Calculated properties

At the DFT-r2SCAN level, NaPF6 [P4_2/mcm, #132] shows a net magnetic moment μ of 0.0 μB/atom.
In the lab, SrP2O6 (phase not stated) shows a formation enthalpy of -587.5 kcal/mol, or -2.831 eV/atom (derived from vapour pressure data, Knudsen effusion). According to r2SCAN+rVV10, SrP2O6 [P2_1/c, #14] has a ΔEf of -2.7 eV per atom.